crystal, space group, case, method, result, lab value
Fe7H5O12, Cm, -, r2SCAN+U+rVV10, volumetric mass density 4.00 g/cm³; E_hull (compound itself excluded from the hull) 69 meV atom⁻¹, -
Co3NbP2, I4/mmm, -, r2SCAN+rVV10, volumetric mass density 7.71 g/cm³; E_hull (compound itself excluded from the hull) 140 meV atom⁻¹; E_coh 5.37 eV/atom; DOS at the Fermi level 0.50 per eV per atom, -
vanadium(III) oxide, Fddd, -, DFT (r2SCAN), volumetric mass density 4.83 g/cm³; E_hull (compound itself excluded from the hull) 71 meV atom⁻¹; E_coh 6.16 eV/atom, "V2O3 (R-3c): density 4.87 g/cm³ (293 K), cohesive energy 6.21 eV per atom (heats of formation)"
O5SrY2Zn, Pnma, -, DFT (r2SCAN), volumetric mass density 5.28 g/cm³; E_hull (compound itself excluded from the hull) 204 meV atom⁻¹; E_coh 5.84 eV/atom, -
CuS4SbSn, Pnma, -, r2SCAN+rVV10, volumetric mass density 4.72 g/cm³; E_coh 3.63 eV/atom, -
CaLa2IrO6, P-1, -, DFT (r2SCAN), volumetric mass density 6.69 g/cm³; E_hull (compound itself excluded from the hull) 52 meV atom⁻¹; E_coh 6.17 eV/atom, -
CrO8V3, C2, -, r2SCAN+U, volumetric mass density 4.54 g/cm³; E_hull (compound itself excluded from the hull) 15 meV atom⁻¹, -
SiAs2S5, P212121, -, r2SCAN+rVV10, volumetric mass density 2.64 g/cm³; E_coh 3.65 eV/atom, -
cinnabar-type HgSe, P3221, -, r2SCAN+rVV10, volumetric mass density 8.89 g/cm³; E_hull (compound itself excluded from the hull) -157 meV atom⁻¹; E_coh 1.98 eV/atom, "HgSe (F-43m): cohesive energy 1.82 eV per atom (298 K); HgSe (zincblende, F-43m): density 8.27 g/cm³"
FeO6SnTi, P-1, -, r2SCAN+U+rVV10, volumetric mass density 5.08 g/cm³; E_hull (compound itself excluded from the hull) 70 meV atom⁻¹, -
As4BaPdTi2, P-1, -, r2SCAN+rVV10, volumetric mass density 6.26 g/cm³; E_hull (compound itself excluded from the hull) 48 meV atom⁻¹; E_coh 4.56 eV/atom; DOS at the Fermi level 0.36 per eV per atom, -
Co3PdCu4, P4/mmm, -, DFT (r2SCAN), volumetric mass density 9.51 g/cm³; E_hull (compound itself excluded from the hull) 55 meV atom⁻¹; E_coh 4.23 eV/atom; DOS at the Fermi level 0.53 per eV per atom, -
BrIZr, P31m, -, DFT (r2SCAN), volumetric mass density 5.19 g/cm³; E_hull (compound itself excluded from the hull) 74 meV atom⁻¹; E_coh 3.96 eV/atom, -
low quartz (silica), -, -, DFT (r2SCAN), volumetric mass density 2.63 g/cm³; E_hull (compound itself excluded from the hull) -390 meV atom⁻¹; E_coh 6.47 eV/atom, "density 2.65 g/cm³ (α-quartz (low quartz)), cohesive energy 1851 kJ/mol, or 6.395 eV per atom (quartz, 0 K)"
AgOPt3, P2/m, -, DFT (r2SCAN), volumetric mass density 16.03 g/cm³; E_hull (compound itself excluded from the hull) 48 meV atom⁻¹; E_coh 4.74 eV/atom; DOS at the Fermi level 0.72 per eV per atom, -
Ba4CuN3, C2/m, -, DFT (r2SCAN), volumetric mass density 5.64 g/cm³; E_hull (compound itself excluded from the hull) 71 meV atom⁻¹; E_coh 3.81 eV/atom, -
In6MgNa8S16Ti, P2/m, -, hybrid DFT (HSE06), volumetric mass density 3.67 g/cm³; E_hull (compound itself excluded from the hull) 18 meV atom⁻¹, -
BCr8, Cmcm, -, DFT (r2SCAN), volumetric mass density 6.66 g/cm³; E_hull (compound itself excluded from the hull) 24 meV atom⁻¹; E_coh 3.86 eV/atom; DOS at the Fermi level 0.24 per eV per atom, -
Nb2O5Ti, P-1, -, r2SCAN+U, volumetric mass density 5.41 g/cm³; E_hull (compound itself excluded from the hull) 34 meV atom⁻¹, -
ferrous metasilicate, Pbca, -, r2SCAN+U+rVV10, volumetric mass density 4.03 g/cm³; E_hull (compound itself excluded from the hull) -4 meV atom⁻¹, "density 4.002 g/cm³ (ferrosilite (orthorhombic pyroxene), single crystal, 298 K)"
HfPS6Sb, P-1, -, r2SCAN+rVV10, volumetric mass density 4.02 g/cm³; E_hull (compound itself excluded from the hull) 48 meV atom⁻¹; E_coh 4.26 eV/atom, -
Ni7O8, Cmmm, -, r2SCAN+U, volumetric mass density 6.28 g/cm³; E_hull (compound itself excluded from the hull) 23 meV atom⁻¹, -
Ag4CdFe2O8Ti, C2/m, -, DFT (r2SCAN), volumetric mass density 6.58 g/cm³; E_coh 4.42 eV/atom, -
Cu3HgO4, P-1, -, r2SCAN+U, volumetric mass density 7.91 g/cm³, -
Sc2Si, P4/mbm, -, DFT (r2SCAN), volumetric mass density 3.04 g/cm³; E_hull (compound itself excluded from the hull) 325 meV atom⁻¹; E_coh 4.64 eV/atom; DOS at the Fermi level 0.62 per eV per atom, -
Sn2VO6, Pmn21, -, r2SCAN+U+rVV10, volumetric mass density 6.29 g/cm³; E_hull (compound itself excluded from the hull) 19 meV atom⁻¹, -
Be4Mn4Nb3Sc, Pmm2, -, DFT (r2SCAN), volumetric mass density 6.03 g/cm³; E_hull (compound itself excluded from the hull) 69 meV atom⁻¹; E_coh 4.38 eV/atom; DOS at the Fermi level 0.71 per eV per atom, -
C3SbY2, Cm, no spin, r2SCAN+rVV10, volumetric mass density 5.14 g/cm³; E_coh 6.31 eV/atom; DOS at the Fermi level 0.192 per eV per atom, -
SrGa2Sn3, Pnma, -, DFT (r2SCAN), volumetric mass density 5.76 g/cm³; E_hull (compound itself excluded from the hull) 4 meV atom⁻¹; E_coh 3.22 eV/atom; DOS at the Fermi level 0.01 per eV per atom, -
Ga2Mo4Ti, P-1, -, DFT (r2SCAN), volumetric mass density 8.92 g/cm³; E_hull (compound itself excluded from the hull) 47 meV atom⁻¹; E_coh 4.93 eV/atom; DOS at the Fermi level 0.55 per eV per atom, -
GaMn2Nb, Fm-3m, -, r2SCAN+rVV10, volumetric mass density 7.65 g/cm³; E_hull (compound itself excluded from the hull) 52 meV atom⁻¹; E_coh 4.39 eV/atom; DOS at the Fermi level 0.61 per eV per atom, -
MgS4V2, Fd-3m, -, r2SCAN+rVV10, volumetric mass density 3.17 g/cm³; E_hull (compound itself excluded from the hull) 78 meV atom⁻¹; E_coh 4.73 eV/atom; DOS at the Fermi level 0.31 per eV per atom, -